When F₄KRb (space group Cmmm, #65) is calculated with DFT-HSE06 (remark: doubtful: the cell and its end members may not have kept one structure), the mixing energy relative to RbF₂ and KF₂ in the I4/mmm structure is 6.580 meV/atom.
We ran DFT-r2SCAN on F₈KRb₃ (space group Immm, #71) (remark: doubtful: the cell and its end members may not have kept one structure) and found that its mixing energy relative to RbF₂ and KF₂ in the I4/mmm structure is 3.536 meV/atom.